Simulation summary

With PET-OMat-S (machine-learned potential), we obtain for ordered Ga0.5In0.5Sb in P3m1 a lowest optical phonon at the zone centre (negative if imaginary) of 31.57 cm⁻¹.
Calculations on ScPb2TaO6 in Amm2 (under biaxial strain of +1% in the (001) plane) with GGA-PBE yield a lowest optical phonon at the zone centre (negative if imaginary) of 39.10 cm⁻¹.
Calculations on ZrN in P6_3/mmc (lattice fixed to that of NbN) with GGA-PBE yield a lowest optical phonon at the zone centre (negative if imaginary) of 208.0 cm⁻¹.
Calculations on SnGe4Pb in P3m1 with PET-OMat-S (machine-learned potential) yield a lowest optical phonon at the zone centre (negative if imaginary) of 31.12 cm⁻¹.